Calculated properties

[DFT-r2SCAN] KAlWO5 (C2/c): average Bader volume of K = 17.0 Å3, average Bader volume of Al = 3.7 Å3, average Bader volume of W = 8.6 Å3, average Bader volume of O = 15.3 Å3
[r2SCAN+U+rVV10] Al2CrCl8 (Pca21): average Bader charge of Al = 2.46 e, average Bader charge of Cr = 1.39 e, average Bader charge of Cl = -0.79 e
[DFT-r2SCAN] C₂GaInTa₄ (P-6m2) (remark: metallic, and in good metals electrons carry most of the heat): electronic contribution to the thermal conductivity at 300 K (Wiedemann–Franz law) = 32 W/m-K, B/G = 1.73, P-wave velocity VP = 5.20 km s⁻¹, shear sound velocity = 2.97 km s⁻¹, mean sound velocity vm = 3.30 km s⁻¹, ΘD = 400 K, minimum phonon thermal conductivity = 1.0 W/m-K
[DFT-r2SCAN] La₇O₃₀Ta₃W₄ (P-1): 5d-projected electron count per La site in the occupied bands = 1.0, DOS-weighted average of E − E_VBM over occupied La 5d states = -2.70 eV, 4f-projected electron count per La site in the occupied bands = 0.2, DOS-weighted average of E − E_VBM over occupied La 4f states = -1.62 eV, 5d-projected electron count per Ta site in the occupied bands = 2.3, DOS-weighted average of E − E_VBM over occupied Ta 5d states = -3.08 eV